Calculations on hydrogen at the oxygen position (H_O) (3-fold site) in YSeO₃F (P2₁/c) (substitution level 1/12) with LDA yield a total magnetization of the cell of 1 Bohr magnetons and a maximum local spin moment of 0.549 Bohr magnetons.
Calculations on Si substituting for P in chalcopyrite CdGeP2 (I-42d) (1 in 16) with LDA (remark: doubtful: the moment doesn't fit the electron count, so bands are partly filled on this k-mesh) yield a total magnetization of the cell of 0.893 Bohr magnetons and a maximum local spin moment of 0.405 Bohr magnetons.
With r2SCAN, we obtain for tungsten at the tantalum position (W_Ta) in rhombohedral double perovskite Ba₂BiTaO₆ (substitution level 1/4) a total magnetization of the cell of 0.999 Bohr magnetons and a maximum local spin moment of 0.697 Bohr magnetons.
Calculations on Al substituting for Mg in MgO2 (Pa-3) (1 in 16) with r2SCAN+D3(BJ)-ATM yield a total magnetization of the cell of 1 Bohr magnetons and a maximum local spin moment of 0.071 Bohr magnetons.
Calculations on phosphorus at the sulfur position (P_S) (site 2 of 3) in diindium trisulfide (Pbam) (substitution level 1/24) with rVV10 yield a total magnetization of the cell of 1 Bohr magnetons and a maximum local spin moment of 0.398 Bohr magnetons.
Calculations on cadmium at the iron position (Cd_Fe) in La₂FeAlO₆ (C2/m) (substitution level 1/4) with r2SCAN (remark: not the ground state; doubtful: two programs disagree under PBEsol) yield a total magnetization of the cell of 14 Bohr magnetons.
With r2SCAN+rVV10, we obtain for the neutral copper interstitial (Cuᵢ) in Cs₃PdH₅ (P4/mbm) (cell size N_atoms = 36) a total magnetization of the cell of 1 Bohr magnetons and a maximum local spin moment of 0.151 Bohr magnetons.
With HSE12, we obtain for a neutral nickel monovacancy (V_Ni) in D019 trinickel aluminide (cell size N_atoms = 24) (remark: doubtful) a total magnetization of the cell of 9.506 Bohr magnetons.
Calculations on phosphorus at the sulfur position (P_S) in Mg₅SSe₄ (Immm) (substitution level 1/7) with AM05 yield a total magnetization of the cell of 1.001 Bohr magnetons and a maximum local spin moment of 0.228 Bohr magnetons.
Calculations on gold at the silicon position (Au_Si) in pyrite-type SiN₂ (substitution level 1/8) with vdW-DF2 yield a total magnetization of the cell of 0.999 Bohr magnetons and a maximum local spin moment of 0.347 Bohr magnetons.
With r2SCAN, we obtain for gallium at the magnesium position (Ga_Mg) in Mg₆TiO₈ (Fm3̄m) (with 4.17% gallium) a total magnetization of the cell of 1 Bohr magnetons and a maximum local spin moment of 0.311 Bohr magnetons.
Calculations on neutral interstitial copper (Cuᵢ) in Rb₂CuBr₃ (Pnma) (cell size N_atoms = 48) with LDA (remark: doubtful: the moment doesn't fit the electron count, so bands are partly filled on this k-mesh) yield a total magnetization of the cell of 0.554 Bohr magnetons and a maximum local spin moment of 0.272 Bohr magnetons.